Calculated properties

When ZrSiC2 (R3m) is calculated with PBEsol, the E_form is 0.03 eV atom⁻¹. We ran MACE-MPA-0 (machine-learned potential) on ordered Zn0.75Hg0.25Te (R3m) and found that its E_form is -0.40 eV atom⁻¹. When SrCoOTe (Cmcm) is calculated with PBEsol, the E_form is -1.08 eV atom⁻¹. We ran PBE+D3 on ordered Zn2Sn0.5Si0.5O4 (F-43m) and found that its E_form is -1.65 eV atom⁻¹.